Calculated properties

* Th3Sn2N2 in C2/m, (001) surface: r²SCAN+rVV10 surface energy γ 1.1 J/m2
* Bi4MnFe3O12 in P1, (001) surface: r2SCAN (remark: may be polar) surface energy γ 0.8 J/m2
* Ca₂As₃ in P2/c, #13, (103̄) slab: r2SCAN surface energy γ 0.6 J/m2
* SnI₂Cl₂ in C2/c, #15, (302̄) slab: r²SCAN+rVV10 surface energy γ 0.1 J/m2